According to Boltzmann equation in r2SCAN, YLuO3 (space group P6_3cm) (temperature: 300) has a lattice thermal conductivity (κxx + κyy + κzz)/3 at 300 K in r2SCAN of 7 W/(m K), a minimum over directions of the lattice thermal conductivity κl at 300 K from r2SCAN Boltzmann transport of 5.46 W/(m K), a max-to-min anisotropy ratio of the phonon thermal conductivity at 300 K from r²SCAN BTE calculations of 1.41, a mean ratio of phonon line width to phonon frequency at 300 K (DFT-BTE, r2SCAN) of 2.30 % and a ratio of coherence conductivity κc to total lattice thermal conductivity κL at 300 K (BTE with the r2SCAN functional) of 6.92 %.
At the Boltzmann equation in r2SCAN level, Cs4ZnP2 (space group R-3m) (temperature: 300) shows a lattice thermal conductivity (κxx + κyy + κzz)/3 at 300 K in r2SCAN of 0.59 W/(m K), a minimum over directions of the lattice thermal conductivity κl at 300 K from r2SCAN Boltzmann transport of 0.53 W/(m K), a max-to-min anisotropy ratio of the phonon thermal conductivity at 300 K from r²SCAN BTE calculations of 1.18, a mean ratio of phonon line width to phonon frequency at 300 K (DFT-BTE, r2SCAN) of 5.51 % and a ratio of coherence conductivity κc to total lattice thermal conductivity κL at 300 K (BTE with the r2SCAN functional) of 12.91 %.
At the Boltzmann equation in r2SCAN level, Fe2Sr2O5 (space group Pbam) (temperature: 300) (remark: without scattering by spins) shows a lattice thermal conductivity (κxx + κyy + κzz)/3 at 300 K in r2SCAN of 4.42 W/(m K), a minimum over directions of the lattice thermal conductivity κl at 300 K from r2SCAN Boltzmann transport of 4.01 W/(m K) and a max-to-min anisotropy ratio of the phonon thermal conductivity at 300 K from r²SCAN BTE calculations of 1.17.
According to Boltzmann equation in r2SCAN, Pa2O5 (space group R-3m) (temperature: 300) has a lattice thermal conductivity (κxx + κyy + κzz)/3 at 300 K in r2SCAN of 7.6 W/(m K), a minimum over directions of the lattice thermal conductivity κl at 300 K from r2SCAN Boltzmann transport of 6.92 W/(m K), a max-to-min anisotropy ratio of the phonon thermal conductivity at 300 K from r²SCAN BTE calculations of 1.14, a mean ratio of phonon line width to phonon frequency at 300 K (DFT-BTE, r2SCAN) of 2.51 % and a ratio of coherence conductivity κc to total lattice thermal conductivity κL at 300 K (BTE with the r2SCAN functional) of 7.62 %.
At the Boltzmann equation in r2SCAN level, NbAlMg2O6 (space group R3) (temperature: 300) shows a lattice thermal conductivity (κxx + κyy + κzz)/3 at 300 K in r2SCAN of 8.4 W/(m K), a minimum over directions of the lattice thermal conductivity κl at 300 K from r2SCAN Boltzmann transport of 7.47 W/(m K), a max-to-min anisotropy ratio of the phonon thermal conductivity at 300 K from r²SCAN BTE calculations of 1.18, a mean ratio of phonon line width to phonon frequency at 300 K (DFT-BTE, r2SCAN) of 1.90 % and a ratio of coherence conductivity κc to total lattice thermal conductivity κL at 300 K (BTE with the r2SCAN functional) of 5.00 %.
According to Boltzmann equation in r2SCAN, W3Mg2O8 (space group P6_3mc) (temperature: 300) has a lattice thermal conductivity (κxx + κyy + κzz)/3 at 300 K in r2SCAN of 20.0 W/(m K), a minimum over directions of the lattice thermal conductivity κl at 300 K from r2SCAN Boltzmann transport of 11.28 W/(m K), a max-to-min anisotropy ratio of the phonon thermal conductivity at 300 K from r²SCAN BTE calculations of 2.15, a mean ratio of phonon line width to phonon frequency at 300 K (DFT-BTE, r2SCAN) of 0.71 % and a ratio of coherence conductivity κc to total lattice thermal conductivity κL at 300 K (BTE with the r2SCAN functional) of 1.29 %.
At the Boltzmann equation in r2SCAN level, MoGeSi (space group P3_212) (temperature: 300) shows a lattice thermal conductivity (κxx + κyy + κzz)/3 at 300 K in r2SCAN of 9.7 W/(m K), a minimum over directions of the lattice thermal conductivity κl at 300 K from r2SCAN Boltzmann transport of 8.55 W/(m K), a max-to-min anisotropy ratio of the phonon thermal conductivity at 300 K from r²SCAN BTE calculations of 1.41, a mean ratio of phonon line width to phonon frequency at 300 K (DFT-BTE, r2SCAN) of 0.74 % and a ratio of coherence conductivity κc to total lattice thermal conductivity κL at 300 K (BTE with the r2SCAN functional) of 2.11 %.
At the Boltzmann equation in r2SCAN level, Hf2YbSmSi8C3N11 (space group P1) (temperature: 300) shows a lattice thermal conductivity (κxx + κyy + κzz)/3 at 300 K in r2SCAN of 2.16 W/(m K), a minimum over directions of the lattice thermal conductivity κl at 300 K from r2SCAN Boltzmann transport of 1.86 W/(m K), a max-to-min anisotropy ratio of the phonon thermal conductivity at 300 K from r²SCAN BTE calculations of 1.30, an average frequency-normalised phonon broadening at 300 K at the r2SCAN level of 2.6 % and a ratio of coherence conductivity κc to total lattice thermal conductivity κL at 300 K (BTE with the r2SCAN functional) of 20.64 %.
According to Boltzmann equation in r2SCAN, SrRbCs2SiS4Br (space group P2_1/c) (temperature: 300) has a lattice thermal conductivity (κxx + κyy + κzz)/3 at 300 K in r2SCAN of 0.30 W/(m K), a minimum over directions of the lattice thermal conductivity κl at 300 K from r2SCAN Boltzmann transport of 0.21 W/(m K), a max-to-min anisotropy ratio of the phonon thermal conductivity at 300 K from r²SCAN BTE calculations of 1.71, a mean ratio of phonon line width to phonon frequency at 300 K (DFT-BTE, r2SCAN) of 5.21 % and a ratio of coherence conductivity κc to total lattice thermal conductivity κL at 300 K (BTE with the r2SCAN functional) of 51.23 %.
According to Boltzmann equation in r2SCAN, chalcopyrite BeGeN2 (temperature: 300) has a lattice thermal conductivity (κxx + κyy + κzz)/3 at 300 K in r2SCAN of 79.0 W/(m K), a minimum over directions of the lattice thermal conductivity κl at 300 K from r2SCAN Boltzmann transport of 74.29 W/(m K), a max-to-min anisotropy ratio of the phonon thermal conductivity at 300 K from r²SCAN BTE calculations of 1.19, a mean ratio of phonon line width to phonon frequency at 300 K (DFT-BTE, r2SCAN) of 0.22 % and a ratio of coherence conductivity κc to total lattice thermal conductivity κL at 300 K (BTE with the r2SCAN functional) of 0.39 %.
At the Boltzmann equation in r2SCAN level, AlRa3N3 (space group P6_3/m) (temperature: 300) (remark: without scattering by electrons) shows a lattice thermal conductivity (κxx + κyy + κzz)/3 at 300 K in r2SCAN of 2.11 W/(m K), a minimum over directions of the lattice thermal conductivity κl at 300 K from r2SCAN Boltzmann transport of 1.47 W/(m K) and a max-to-min anisotropy ratio of the phonon thermal conductivity at 300 K from r²SCAN BTE calculations of 2.31.
At the Boltzmann equation in r2SCAN level, PtGeS (space group Pca21) (temperature: 300) shows a lattice thermal conductivity (κxx + κyy + κzz)/3 at 300 K in r2SCAN of 22.7 W/(m K), a minimum over directions of the lattice thermal conductivity κl at 300 K from r2SCAN Boltzmann transport of 19.04 W/(m K), a max-to-min anisotropy ratio of the phonon thermal conductivity at 300 K from r²SCAN BTE calculations of 1.36, a mean ratio of phonon line width to phonon frequency at 300 K (DFT-BTE, r2SCAN) of 0.29 % and a ratio of coherence conductivity κc to total lattice thermal conductivity κL at 300 K (BTE with the r2SCAN functional) of 0.22 %.